DFT results

At the PBEsol level, a (11-20)-oriented Ag2GaAl4 surface [R-3m] (7.5 Å slab) shows an E_vac − EF of 4.29 eV. According to AM05, a (100)-oriented LaZr2Ga2 surface [I4/mmm] (8.5 Å slab) has an E_vac − EF of 2.64 eV.